Calculated properties

amorphous oxide with a metal composition of In:Ga:Zn = 1:3:2, metal with a share of the trapped electrons at an O vacancy holding one H (charge -1; with two electrons trapped on metals) | r²SCAN ΔSCF (remark: not checked against measurements; a learned potential made the glass; without the cell's charged background, about 0.2 eV higher per unit of positive charge; some sites may ionize in a larger cell; some sites aren't minima in HSE06; some sites include a lasting rearrangement of the glass; most sites are probably less stable than at charge +1) | Ga 2p core-level shift (CLS) averaged over 22 Ga sites and referenced to the mean Ga binding energy in the defect-free film -0.52 eV | lower end of the range of Ga 2p binding-energy shifts ΔEb at 22 Ga sites (zero at the Ga mean of the film without defects) -1.29 eV | highest gallium 2p binding-energy shift among the 22 sites occupied by gallium, with that element's mean in the defect-free film taken as zero 0.08 eV
amorphous oxide with a metal composition of In:Ga:Zn = 1:2:1, O atom (bonded to 1 In and 2 Ga; 3.41 Å from the defect) at interstitial H (charge -1; as a hydroxyl; nearest metals Zn at 2.3 Å, Zn at 2.4 Å, Ga at 2.6 Å, Zn at 2.8 Å and Ga at 3.1 Å) | r2SCAN (remark: not checked against measurements; a learned potential made the glass; metals trap two of the electrons, and in HSE06 such forms are almost never as stable as charge +1; without the cell's charged background, about 0.2 eV higher per unit of positive charge; with the core hole its sign may differ) | initial-state O 1s core-level binding energy shift relative to the O average in the defect-free film 0.50 eV | O 1s BE shift (initial state only, same atom, defective minus pristine) 0.04 eV